bare Mo(110) surface, reaction Mo(PhEt)2 → C16H19Mo* + H* (by C-H scission; Mo(PhEt)2 = bis(ethylbenzene)molybdenum) at a full inhibitor layer of aniline (bound by aniline → C6H6N* + ½ H2; 2.6 per nm²), less one molecule per cell,, 1.54 nm² cell, gas at 10 Pa
functional: transition-state theory on rev-vdW-DF2//r2SCAN+rVV10
remark: not checked against measurements; a spectator ligand has slipped on or left its metal; with estimated vibrations
Arrhenius E_a of the reaction from the adsorbed state at 250 °C: 0.04 eV
log10(k/s⁻¹) from the adsorbed state at 250 °C: 12.7
log10 of the backward rate constant (s⁻¹) at 250 °C: 3.5

a-Si3N4 with 4.3 NH2/nm² and 4.3 NH/nm², reaction N-H* + Mo(NMe2)4 → N-Mo(NMe2)3* + HNMe2 (Mo(NMe2)4 = tetrakis(dimethylamido)molybdenum) at a full inhibitor layer of acetic acid (bound by AcOH + NH2* → C2H3O2* + NH3; 4.3 per nm²), 1.16 nm² cell, gas at 10 Pa
functional: transition-state theory on rev-vdW-DF2//r2SCAN+rVV10
remark: not checked against measurements; its edge-sharing tetrahedra may be unusually reactive; one patch of a glass that a learned potential made; the slab has a lower form; with estimated vibrations
Arrhenius E_a of the reaction from the adsorbed state at 250 °C: 1.94 eV
log10(k/s⁻¹) from the adsorbed state at 250 °C: -6.7
log10 of the reaction probability at 250 °C: -20.6

amorphous SiO2 film surface with an areal OH density of 4.1/nm², reaction O-H* + Mo(NtBu)2(NMe2)2 → O-Mo(NtBu)2(NMe2)* + HNMe2 (Mo(NtBu)2(NMe2)2 = bis(tert-butylimido)bis(dimethylamido)molybdenum) at a full inhibitor layer of acetic acid (bound by AcOH + OH* → C2H3O2* + H2O; 3.4 per nm²), less one molecule per cell,, 1.45 nm² cell, gas at 10 Pa
functional: transition-state theory on ωB97M-V//r2SCAN+rVV10
remark: not checked against measurements; an unconfirmed saddle; one patch of a glass that a learned potential made; the slab has a lower form; with estimated vibrations
Arrhenius E_a of the reaction from the adsorbed state at 250 °C: 0.18 eV
log10(k/s⁻¹) from the adsorbed state at 250 °C: 10.6
log10 of the backward rate constant (s⁻¹) at 250 °C: 9.5
log10 of the reaction probability at 250 °C: -0.3

amorphous HfO2 film surface with an areal OH density of 6.7/nm², reaction O-H* + Hf(NMe2)4 → O-Hf(NMe2)3* + HNMe2 (Hf(NMe2)4 = tetrakis(dimethylamido)hafnium) at a full inhibitor layer of hexamethyldisilazane (bound by SiMe3(NHSiMe3) + H* → SiC3H9* + SiC3H11N; 2.5 per nm²), 1.19 nm² cell, gas at 10 Pa
functional: transition-state theory on ωB97M-V//r2SCAN+rVV10
remark: not checked against measurements; one patch of a glass that a learned potential made; the top may be a constrained point on the way into the layer; with estimated vibrations
Arrhenius E_a of the reaction from the adsorbed state at 250 °C: 1.49 eV
log10(k/s⁻¹) from the adsorbed state at 250 °C: -4.6
log10 of the reaction probability at 250 °C: -15.9

amorphous Al2O3 film surface with an areal OH density of 7.2/nm², reaction O-H* + Mo(MeCp)(CO)2(NO) → O-Mo(CO)2(NO)* + MeCpH (Mo(MeCp)(CO)2(NO) = dicarbonyl(methylcyclopentadienyl)(nitrosyl)molybdenum) at a full inhibitor layer of (dimethylamino)trimethylsilane (bound by SiMe3(NMe2) + H* → SiC3H9* + C2H7N; 2.7 per nm²), 1.11 nm² cell, gas at 10 Pa
functional: transition-state theory on HSE06-D3(BJ)//r2SCAN+rVV10
remark: not checked against measurements; from a constrained structure, not a true saddle; one patch of a glass that a learned potential made; the slab has a lower form; with estimated vibrations
Arrhenius E_a of the reaction from the adsorbed state at 250 °C: 2.65 eV
log10(k/s⁻¹) from the adsorbed state at 250 °C: -13.8
log10 of the backward rate constant (s⁻¹) at 250 °C: 13.0
log10 of the reaction probability at 250 °C: -25.0

bare Cu(111) surface, reaction HfCp(NMe2)3 → C11H22HfN3* + H* (by C-H scission; HfCp(NMe2)3 = (cyclopentadienyl)tris(dimethylamido)hafnium) at a full inhibitor layer of 2,2,6,6-tetramethyl-3,5-heptanedione (enol) (bound by Hthd → C11H19O2* + ½ H2; 1.3 per nm²), 1.48 nm² cell, gas at 10 Pa
functional: transition-state theory on r2SCAN+rVV10
remark: not checked against measurements; the inhibitors move aside, over an unknown barrier; with estimated vibrations
Arrhenius E_a of the reaction from the adsorbed state at 250 °C: 0.95 eV
log10 of the forward prefactor in s⁻¹ at 250 °C, with the adsorbed state as the initial state: 12.7
log10(k/s⁻¹) from the adsorbed state at 250 °C: 3.6
log10 of the reaction probability at 250 °C: -7.5

bare W(110) surface, reaction MoO2Cl2 → MoOCl2* + O* at a full inhibitor layer of pyridine (bound by pyridine → C5H4N* + ½ H2; 4.7 per nm²), less one molecule per cell,, 1.48 nm² cell, gas at 10 Pa
functional: transition-state theory on r2SCAN+rVV10
remark: not checked against measurements; from a constrained structure, not a true saddle; the inhibitors move aside, over an unknown barrier; the rate leaves out the wait in a deeper state, so may be far too fast; the top may be a constrained point on the way into the layer; with estimated vibrations
Arrhenius E_a of the reaction from the adsorbed state at 400 °C: 1.44 eV
log10 of the forward prefactor in s⁻¹ at 400 °C, with the adsorbed state as the initial state: 13.6
log10(k/s⁻¹) from the adsorbed state at 400 °C: 2.8
log10 of the backward rate constant (s⁻¹) at 400 °C: -12.4
log10 of the reaction probability at 400 °C: 0.0

bare Ru(0001), reaction HfCp(NMe2)3 → C11H22HfN3* + H* (by C-H scission; HfCp(NMe2)3 = (cyclopentadienyl)tris(dimethylamido)hafnium) at a full inhibitor layer of hexanethiol (bound by HexSH → C6H13S* + ½ H2; 5.7 per nm²), less one molecule per cell,, 1.57 nm² cell, gas at 10 Pa
functional: transition-state theory on r2SCAN+rVV10
remark: not checked against measurements; from a constrained structure, not a true saddle; with estimated vibrations
Arrhenius E_a of the reaction from the adsorbed state at 250 °C: 4.59 eV
log10 of the forward prefactor in s⁻¹ at 250 °C, with the adsorbed state as the initial state: 8.4
log10(k/s⁻¹) from the adsorbed state at 250 °C: -35.9
log10 of the reaction probability at 250 °C: -49.1

amorphous Ta2O5 film surface with an areal OH density of 4.7/nm², reaction O-H* + MoO2Cl2 → O-MoO2Cl* + HCl at a full inhibitor layer of butanethiol (bound by BuSH + OH* → C4H9S* + H2O; 3.1 per nm²), less one molecule per cell,, 1.27 nm² cell, gas at 10 Pa
functional: transition-state theory on rev-vdW-DF2//r2SCAN+rVV10
remark: not checked against measurements; an unconfirmed saddle; one patch of a glass that a learned potential made; the slab has a lower form; with estimated vibrations
Arrhenius E_a of the reaction from the adsorbed state at 400 °C: 0.52 eV
log10(k/s⁻¹) from the adsorbed state at 400 °C: 9.3
log10 of the backward rate constant (s⁻¹) at 400 °C: 12.5
log10 of the reaction probability at 400 °C: -2.8

bare (100) face of TiN, reaction [C4H9S]* + WCl5 → Cl* + [C4H9S]WCl4 at a full inhibitor layer of butanethiol (bound by BuSH → C4H9S* + ½ H2; 5.6 per nm²), 1.78 nm² cell, gas at 10 Pa
functional: transition-state theory on rev-vdW-DF2//r2SCAN+rVV10
remark: not checked against measurements; from a constrained structure, not a true saddle; other bonds change too; the reference layer relaxed to a lower form; the top may be a constrained point on the way into the layer; with estimated vibrations
Arrhenius E_a of the reaction from the adsorbed state at 400 °C: 2.94 eV
log10(k/s⁻¹) from the adsorbed state at 400 °C: -9.8
log10 of the reaction probability at 400 °C: -23.7